cobalt disilicide (111) [Fm-3m] on top of germanium telluride (111) [Fm-3m] by r2SCAN+rVV10 with HSE06 band edges (remark: this method failed a lab check: a barrier's change between two metals on one substrate) -> electron barrier 0.49 eV, hole barrier -0.21 eV
chromium (110) coating on calcium molybdate (001) by r2SCAN+rVV10 -> spacing 1.42 Å